Computed values

With r²SCAN+rVV10, we obtain for NaAg₃ZrSe₂S₂ [#35] an effective mass of electrons of 0.31 m0.
With DFT-r2SCAN, we obtain for InGa2Al2N5 [I4mm] an effective mass of electrons of 0.56 m0.
Calculations on a sheet of InSbSSe2 [P3m1] (2 layers) with rVV10 yield an effective mass of electrons of 0.19 m0.
Calculations on AuI [#12] with HSE06+D3(BJ) yield an effective mass of electrons of 0.35 m0.
With DFT-PBEsol, we obtain for CdAl₄As₂P₂S [#6] an effective mass of electrons of 0.32 m0.
With DFT-r2SCAN, we obtain for MgZnSn₂P₄O₁₆ [#12] an effective mass of electrons of 0.49 m0.
With DFT-r2SCAN, we obtain for Y₂LuScS₆ [#12] an effective mass of electrons of 0.56 m0.
Calculations on TlHfS2F [P21/m] with DFT-r2SCAN (remark: doubtful) yield an effective mass of electrons of 0.76 m0.
Calculations on V2CdBr6 [C2/m] with HSE12 (remark: not the ground state) yield an effective mass of electrons of 0.42 m0.
With DFT-r2SCAN, we obtain for Al₅As₃Sb₂ [#44] an effective mass of electrons of 0.33 m0.
With DFT-r2SCAN, we obtain for Ag2Zn4AlGaSe8 [Amm2] an effective mass of electrons of 0.13 m0.
Calculations on LuAlH₆ [#225] with DFT-r2SCAN yield an effective mass of electrons of 0.69 m0.
Calculations on TiRuO₃ [#11] with SOGGA (remark: doubtful) yield an effective mass of electrons of 1.17 m0.
With DFT-r2SCAN, we obtain for Sr₂MgSb₂ [#36] an effective mass of electrons of 0.31 m0.
Calculations on a 2D sheet of WO₂Cl₂ [#9] (2-layer) with HSE12s yield an effective mass of electrons of 0.48 m0.
With mTASK, we obtain for CsH₂I [#59] an effective mass of electrons of 0.96 m0.
With optB86b-vdW, we obtain for FrLuSe₂ [#166] an effective mass of electrons of 0.43 m0.
With r²SCAN+D3(BJ), we obtain for Ag₂SnTiS₄ [#31] (remark: doubtful) an effective mass of electrons of 1.26 m0.
Calculations on Rb₂Li₂Zn₂TeS₃ [#5] with DFT-HSE06 yield an effective mass of electrons of 0.25 m0.
Calculations on MoTlOCl4 [C2] with r²SCAN+rVV10 (remark: doubtful) yield an effective mass of electrons of 4.16 m0.
With DFT-PBEsol, we obtain for Cs₂GeF₂Br₃Cl [#42] an effective mass of electrons of 0.63 m0.
With DFT (LDA), we obtain for Sn4SeSTe2 [Pm] an effective mass of electrons of 0.15 m0.
Calculations on Zn3CdGe4N8 [P1] with DFT-PBEsol yield an effective mass of electrons of 0.17 m0.
Calculations on LaLu₅Nb₂O₁₄ [#12] with DFT-PBEsol (remark: doubtful) yield an effective mass of electrons of 2.22 m0.
Calculations on InAlS₂ [#5] with HSEsol yield an effective mass of electrons of 0.38 m0.
Calculations on Zn3Sn5O8 [P4mm] with DFT-HSE06 yield an effective mass of electrons of 0.76 m0.
With DFT-PBEsol, we obtain for Al4InGaP4As2 [Cm] an effective mass of electrons of 0.33 m0.
With r²SCAN+D3(BJ), we obtain for a 2D sheet of ScOI [#12] (2-layer) an effective mass of electrons of 1.17 m0.
With MS-B86bl, we obtain for KTlLiRhF₆ [#216] an effective mass of electrons of 2.08 m0.
With DFT-PBEsol, we obtain for CsKCuBrCl₆ [#119] an effective mass of electrons of 0.27 m0.
With DFT-r2SCAN, we obtain for a sheet of SrPb2O2Cl2 [C2/m] (3 layers) an effective mass of electrons of 0.54 m0.
With DFT-r2SCAN, we obtain for Mg₄Cd₅HgTe₁₀ [#21] an effective mass of electrons of 0.14 m0.